DFT results

We ran r²SCAN on r²SCAN+rVV10 geometries on a free-standing rutile (P42/mnm) TiO2(100) slab with 6 cation layers (2×2 cell, with 3 × (O replaced by NH) on each face per 54 Å² cell) (remark: not checked against measurements; these methods wrongly put other TiO2 phases below rutile) and found that its energy relative to the bulk rutile (P42/mnm) phase and free NH3 and H2O at 0 K is 538.1 meV per cation.